[HSE06] Cu2ZnSnS4 (I-42m), Ag substituting for Cu, 1 in 10 (remark: doubtful: it includes the strain energy of another functional's geometry): energy of substitution = 0.52 eV
[PBEsol] La2 O12 W3 (C2/c, #15), point defect Ru(W) (4-fold site), 1 out of 6: energy of substitution = 6.30 eV
[r2SCAN] YMn6Sn6 (P6/mmm), Fe substituting for Mn, 1 in 18: energy of substitution = 0.22 eV
[r2SCAN+rVV10] Hf2 S4 Se2 Zr1 (P3m1, #156), point defect Sb(Se) (next to 3 Hf), 1 out of 8 (remark: doubtful: it includes the strain energy of another functional's geometry): energy of substitution = 2.80 eV
[PET-OMat-S (machine-learned potential)] TaNi (P63/mmc), Pd substituting for Ni, 1 in 18: energy of substitution = 0.21 eV
[r2SCAN] MgY4Rh5 (P4/mmm), Ti substituting for Y (14-fold site), 1 in 16: energy of substitution = 0.39 eV
[MS-B86bl] Ga2 In2 P3 Sb1 (P3m1, #156), point defect Ge(P) (site 1 of 3), 1 out of 12 (remark: doubtful: the cell isn't fully relaxed): energy of substitution = 1.03 eV
[HSE06] Be1 Cd1 Se2 (Pmn21, #31), point defect B(Be), 1 out of 8: energy of substitution = 4.11 eV
[LDA] HfSiO4 (I41/amd), Sn substituting for Hf, 1 in 6 (remark: doubtful: it includes the strain energy of another functional's geometry): energy of substitution = 6.59 eV
[rMS-RPBEl] Cd1 F6 K2 Na1 (I4/m, #87), point defect Hg(Cd), 1 out of 4 (remark: doubtful: it includes the strain energy of another functional's geometry): energy of substitution = 1.67 eV
[PBEsol] GdAlO3 perovskite, point defect Sn(Al), 1 out of 8: energy of substitution = 6.31 eV
[SevenNet-0+D3(BJ) (machine-learned potential)] KAgCO3 (Ibca), F substituting for O (4-fold site), 1 in 12: energy of substitution = 0.28 eV
[PET-OMat-S (machine-learned potential)] InBP2 (P3m1), Ga substituting for In (site 1 of 2), 1 in 8: energy of substitution = -1.05 eV
[OFR2] K1 Na1 Rb1 Sb1 (F-43m, #216), point defect Bi(Sb), 1 out of 8 (remark: doubtful: it includes the strain energy of another functional's geometry): energy of substitution = 0.18 eV
[r2SCAN+rVV10+SOC] Ga1 Ge1 N2 Ti4 (P-6m2, #187), point defect Sn(Ga), 1 out of 4 (remark: doubtful): energy of substitution = 0.44 eV
[HSE06] CaMg8 (I4/mmm), Li substituting for Mg (next to 1 Ca and 11 Mg), 1 in 24: energy of substitution = -0.04 eV
[MACE-MPA-0 (machine-learned potential)] Sr7H12Cl2 (P-6), Na substituting for Sr (3-fold site), 1 in 14: energy of substitution = 0.78 eV
[LDA] CuIn2Bi2 (C2/c), Ag substituting for In, 1 in 12 (remark: doubtful: it includes the strain energy of another functional's geometry): energy of substitution = 0.35 eV
[LDA] N4 Ti1 Zr3 (I4/mmm, #139), point defect O(N) (next to 1 Ti and 5 Zr), 1 out of 16 (remark: doubtful: it includes the strain energy of another functional's geometry): energy of substitution = -1.37 eV
[HSE06] Mn3Co (P63/mmc), Mo substituting for Mn, 1 in 18: energy of substitution = -1.59 eV
[r2SCAN] C5 Ti8 (R-3m, #166), point defect Ga(Ti) (3-fold site), 1 out of 16: energy of substitution = 1.78 eV
[r2SCAN] YScCu2Ga2 (P-3m1), Ta substituting for Sc, 1 in 6: energy of substitution = 1.48 eV
[r2SCAN] cubic Hf3N4, point defect Te(Hf), 1 out of 24: energy of substitution = 8.76 eV
[SevenNet-0 (machine-learned potential)] Al2 Ca1 Se4 (Cccm, #66), point defect Si(Al), 1 out of 12: energy of substitution = 1.08 eV